Computed values

Cu2 Hf1 Se3 (space group P21/m), 2D sheet, thickness 1 layer
functional: DFT-LDA
remark: doubtful: it includes the strain energy of another functional's geometry
E_form: -0.65 eV per atom

In4 Sn5 (space group C2/m)
functional: PET-MAD-S 1.6 (machine-learned potential)
remark: doubtful: it relaxed to a cell whose proportions differ from the given one's by over 8%
E_form: 0.12 eV per atom

Mo1 S1 Se2 Te1 W1 (space group Cm)
functional: r²SCAN+D3(BJ)
E_form: -0.63 eV per atom

TiGe2 (space group P6222)
functional: HSE06 hybrid DFT
remark: doubtful: it includes the strain energy of another functional's geometry
E_form: -0.42 eV per atom